Computed values

| compound | system | functional | remark | closest H···F hydrogen-bonding contact, surface O-H as donor [Å] | largest change in d(C–F) from the free to the adsorbed molecule [Å] | largest change in d(C–C) from the free to the adsorbed molecule [Å] |
|---|---|---|---|---|---|---|
| C2F4/α-cristobalite SiO2(101), single-silanol density 4.9 nm⁻² | coverage 0.61 per nm², intact | r2SCAN+rVV10 | at best metastable, as a reacted form is lower in r2SCAN+rVV10 | 2.17 | 0.012 | -0.001 |